{"formula": "CaPb2(BO3)2", "sg": "C2/m", "xc": "r²SCAN", "calculated least direct gap [eV]": 3.08, "calculated band gap with spin-orbit coupling [eV]": 2.42}
{"formula": "C14H10O4Sn", "sg": "P-1", "xc": "HSE06", "calculated least direct gap [eV]": 3.03, "calculated band gap with spin-orbit coupling [eV]": 3.01, "calculated least direct gap with spin-orbit coupling [eV]": 3.02}
{"formula": "monoclinic PuBa2O5", "sg": "C2/c", "xc": "HSE06", "calculated least direct gap [eV]": 2.70}
{"formula": "orthorhombic In2CoTeO8", "sg": "Cmmm", "xc": "HSE06", "calculated least direct gap [eV]": 0.52}